Computed values

Stillinger-Weber (force field) predicts that cadmoselite (cadmium selenide) ((10-10)-plane biaxial strain: +2%) (remark: without LO-TO splitting) has a highest phonon wavenumber at q = 0 (without LO–TO splitting) of 254 cm⁻¹.
rVV10 gives MoVS4 (No. 10) an average distance from the Mo site to its 6 nearest neighbors of 2.437 Å.
DFT-PBEsol predicts that Mn2CoGe (No. 216) (uniaxial ε_[001] = +1.5%, ε_⊥ = 0) (remark: doubtful) has a density of states within about 0.2 eV of the Fermi energy of 0.833 states/eV per atom, a Fermi velocity averaged over the Fermi surface of 1.234 10⁵ m/s, a degree of spin polarisation around E_F of 96.74 %, a maximum local spin moment of 2.680 μ_B, an elastic strain energy of 2.087 meV/atom and a σ (uniaxial, tension positive) of 3.953 GPa.
DFT-r2SCAN predicts that MgCaZn3O5 (No. 44) has a formation enthalpy of -2.1 eV/atom.